DFT results

EAM (force field) run on FePtNi6 in P4/mmm, +1.5% uniaxial strain along [001] finished: energy relative to the unstrained structure = 0.712 meV per atom, tension-positive uniaxial stress = 1.409 GPa
GGA-PBE run on hafnium oxide (HfO2) in P42/nmc, (001) plane strained biaxially by +1.5% (remark: without LO-TO splitting) finished: highest-frequency Γ mode without LO–TO splitting = 628 cm^-1 [lab value: unstrained HfO2 (monoclinic, P21/c): highest zone-centre phonon = 774 cm⁻¹ (highest Raman-active mode, Raman spectroscopy)]
MACE-MPA-0+D3(BJ) (machine-learned potential) run on ZnMg2S3 in P-3m1 finished: volume = 17 Å³/atom
GGA-PBEsol run on WMoSi4 in P2, +1% biaxial strain in the (001) plane finished: energy relative to the unstrained structure = 4.141 meV per atom, average in-plane normal stress (+ tensile, − compressive) = 5.031 GPa
GGA-PBE run on WVN2 in Pmm2 finished: density of states within about 0.2 eV of the Fermi energy = 0.490 states/eV per atom
r²SCAN+D3(BJ) run on rh-indium oxide (remark: doubtful) finished: mh* (harmonic average over directions) = 1.663 mₑ
GGA-PBEsol run on Al2GaInSbAs3 in Pm, at a pressure of 1 GPa finished: longest center-to-vertex distance in the Al coordination polyhedron = 2.586 Å, volumetric change = -1.554 %
GGA-PBEsol run on stannite-type CoCu2SiS4, (001) plane strained biaxially by +1.6%, remaining dimensions unchanged finished: computed electronic band gap = 0.0 eV
GGA-PBE run on ZnMgO2 in P3m1, at a pressure of 5 GPa finished: lowest ω_opt(Γ) (< 0 if imaginary) = 128.4 cm^-1, relative permittivity εr (electronic contribution, averaged over directions) = 3.706, isotropically averaged refractive index n(λ → ∞) = 1.925
rigid-ion Morse (force field) run on ZrO2 in P42/nmc, +1.2% uniaxial strain along [001] (remark: doubtful: this method may have relaxed the cell to another structure than the given one) finished: energy relative to the unstrained structure = 3.100 meV per atom, tension-positive uniaxial stress = 7.488 GPa
GGA-PBEsol run on CrLiPBr in P3m1, (0001) plane strained biaxially by +4.5% finished: computed electronic band gap = 0.3 eV
GGA-PBE run on WTa3C4 in Pm-3m (remark: doubtful: it includes the strain energy of another functional's geometry) finished: enthalpy of formation = -0.4 eV/atom
LDA run on Nb2CN in C2/m finished: computed electronic band gap = 0.0 eV
LDA run on Li5NaP2 in P3m1 finished: volume = 15 Å³/atom
PET-MAD-S 1.6+D3(BJ) (machine-learned potential) run on Ga4TeSe2S in P3m1, (0001) plane strained biaxially by -1.5% finished: volume = 24 Å³/atom
GGA-PBEsol run on PdRb2F6 in Fm-3m, (001) plane strained biaxially by -2% finished: computed electronic band gap = 2.1 eV